Simulation summary

| Crystal | Symmetry | Case | Method | Remark | Result |
|---|---|---|---|---|---|
| Bi5SbSeTe8 | - | atomically thin sheet, in-plane ε_xx = ε_yy = +2% | PET-MAD-S 1.6 (machine-learned potential) | - | E_strain 4.986 meV/atom; average in-plane stress σ_2D (+ tensile, − compressive) 1.175 N/m |
| R-Nb2O5 | - | ε_[010] = +0.5%, uniaxial | PBEsol | - | E_strain 0.243 meV/atom; uniaxial normal stress (compression negative) 1.164 GPa |
| Pt2Ni2GeSi3 | Pm | +1.6% biaxial strain in the (100) plane | PET-OMat-S (machine-learned potential) | - | E_strain 3.621 meV/atom; mean in-plane normal stress in the tension-positive convention 2.450 GPa |
| Zn4GeSiO8 | I-4, #82 | ε_[001] = +0.75%, uniaxial | rigid-ion Morse (force field) | - | E_strain 0.129 meV/atom; uniaxial normal stress (compression negative) 0.476 GPa |
| 4H-ZnS | - | biaxial ε_∥ = -1.6%, (0001) plane | PBE | - | E_strain 4.897 meV/atom; mean in-plane normal stress in the tension-positive convention -2.438 GPa |
| alpha-NaVO3 | C2/c, #15 | biaxial ε_∥ = -0.5%, (100) plane | SevenNet-0 (machine-learned potential) | - | E_strain 0.124 meV/atom; mean in-plane normal stress in the tension-positive convention -0.269 GPa |
| ordered Ge1.5Si1.5N4 | C2, #5 | ε_[001] = +2.4%, uniaxial | PBEsol | - | E_strain 3.608 meV/atom; uniaxial normal stress (compression negative) 4.672 GPa |
| tetragonal LaOCl | P4/nmm, #129 | biaxial ε_∥ = +3%, (100) plane | PBE | - | E_strain 11.41 meV/atom; mean in-plane normal stress in the tension-positive convention 3.010 GPa |
| MgTi11Si8 (magnesium titanium silicide) | P4/m, #83 | +1.6% biaxial strain parallel to (001), zero out-of-plane strain | PET-MAD-S 1.6 (machine-learned potential) | - | E_strain 7.564 meV/atom; mean in-plane normal stress in the tension-positive convention 4.795 GPa |
| ilmenite-type CoTiO3 | - | biaxial ε_∥ = +1.5%, (10-10) plane | rigid-ion Morse (force field) | - | E_strain 4.065 meV/atom; mean in-plane normal stress in the tension-positive convention 3.979 GPa |
| ordered Sn0.25Ge0.75 | R3m, #160 | ε_[11-20] = -1.5%, uniaxial | MACE-MPA-0 (machine-learned potential) | - | E_strain 1.368 meV/atom; uniaxial normal stress (compression negative) -1.123 GPa |
| VO2(R) | - | ε_[100] = +1%, uniaxial | PET-OMat-S (machine-learned potential) | - | E_strain 0.614 meV/atom; uniaxial normal stress (compression negative) 1.847 GPa |
| InGaO3 (indium gallium oxide) | R3c, #161 | ε_[11-20] = -0.8%, uniaxial | PBEsol | - | E_strain 0.496 meV/atom; uniaxial normal stress (compression negative) -1.803 GPa |
| AgLiTaNbO6 | R3, #146 | ε_[0001] = +2%, uniaxial | r2SCAN | doubtful: it includes the strain energy of another functional's geometry | E_strain 5.356 meV/atom |
| TiSnS4 (titanium tin sulfide) | - | atomically thin sheet, uniaxial strain of +3% parallel to the shortest primitive vector | PBE | - | E_strain 5.992 meV/atom; uniaxial stress (tension positive) 1.825 N/m |
| Cd4SeSTe2 | Pm, #6 | biaxial ε_∥ = -2.4%, (001) plane | PBEsol | - | E_strain 7.630 meV/atom; mean in-plane normal stress in the tension-positive convention -1.550 GPa |
| Fe-Co-Pt compound Fe5Co3Pt2 | P4/mmm, #123 | biaxial ε_∥ = -1%, (001) plane | MACE-MPA-0 (machine-learned potential) | - | E_strain 1.292 meV/atom; mean in-plane normal stress in the tension-positive convention -1.660 GPa |
| Pb3Zn2SeTe4 | C2/m, #12 | ε_[100] = +0.8%, uniaxial | PBEsol | - | E_strain 0.068 meV/atom; uniaxial normal stress (compression negative) 0.091 GPa |
| Na4CaCS | P-6m2, #187 | shear strain of +1.5% between the [11-20] and [0001] directions | CHGNet 0.3.0 (machine-learned potential) | doubtful: it relaxed to a cell whose proportions differ from the given one's by over 8% | E_strain 0.239 meV/atom; shearing stress (τ) 0.212 GPa |
| CaGe2O5 | P-1 | +1.5% uniaxial strain along [010] | PET-OMAD-S+D3(BJ) (machine-learned potential) | - | E_strain 1.328 meV/atom; uniaxial normal stress (compression negative) 2.650 GPa |
| ordered HgSe0.25Te0.75 | R3m, #160 | biaxial ε_∥ = -1.5%, (0001) plane | Stillinger-Weber (force field) | - | E_strain 3.313 meV/atom; mean in-plane normal stress in the tension-positive convention -1.108 GPa |
| WMoSi4 | C2/m | -2% biaxial strain in the (001) plane | PET-OMAD-S (machine-learned potential) | - | E_strain 16.84 meV/atom; mean in-plane normal stress in the tension-positive convention -10.34 GPa |
| ordered Hf0.25Ti0.75O2 | Immm, #71 | biaxial ε_∥ = +2.4%, (001) plane | r2SCAN | doubtful | E_strain 22.86 meV/atom |
| InF3 (indium fluoride) | Pm-3m, #221 | biaxial ε_∥ = -2.4%, (001) plane | PBEsol | - | E_strain 18.60 meV/atom; mean in-plane normal stress in the tension-positive convention -7.058 GPa |